First-principles data

r2SCAN+rVV10 predicts that Ga4GeSb2Te (I-42m) has an atomic volume of 27.3 A^3/atom.